DFT results

HSE06-D3(BJ)//r2SCAN+rVV10 run on bare β-Si3N4(0001), etch step PF3(g) → F (on 1 Si) + PF2 (on 1 N and 1 Si) (PF3 breaking its P-F bond), 1.50 nm² cell (remark: not checked against measurements; the surface is metastable, as it has a lower form) finished: reaction energy (from the separated reactants to the product) = -4.77 eV
PBEsol ΔSCF on r2SCAN geometries run on C (carbon) in Fd-3m, cubic, germanium–magnesium defect pair (GeC–MgC), charge 0, atom: C with 3 C at 1.48 to 1.63 Å, 1 Mg at 1.83 Å and 1 Ge at 2.33 Å, 1.8 Å from the defect (remark: such values missed their lab check; one k-point can split like atoms by about 0.3 eV) finished: core-level C 1s binding-energy shift (relative to the perfect crystal) = -1.81 eV
transition-state theory on r2SCAN+rVV10 run on a single Co adatom on Mo(110) with Pt in a quarter of its top layer (remark: not checked against measurements; functionals disagree on its spin; the added element's arrangement is assumed; the prefactor is assumed, and may be tenfold off) finished: rate per path of exchange with a surface atom (25 °C) = 0.0023 s⁻¹, rate per path of exchange with a surface atom (100 °C) = 2.9 s⁻¹, rate per path of exchange with a surface atom (250 °C) = 9700 s⁻¹, rate per path of exchange with a surface atom (400 °C) = 880000 s⁻¹
PBEsol on HSE06 geometries run on quartz (silicon dioxide) in P3221, trigonal, tin–copper defect pair (Sn_Si–Cu_i), charge 0, spin 1/2, about C1 symmetry, nucleus: O with 1 Si at 1.61 Å, 1 Cu at 2.05 Å and 1 Sn at 2.11 Å, 2.11 Å from the atom with the most spin (remark: this charge is never the stable one) finished: isotropic ¹⁷O hyperfine coupling a = -119 MHz, axial ¹⁷O hyperfine coupling b (A∥ = a + 2b) = -24.0 MHz, quadrupole coupling eQVzz/h of ¹⁷O = -2.54 MHz, net spin on the atom (in its Voronoi cell) = 0.156 electrons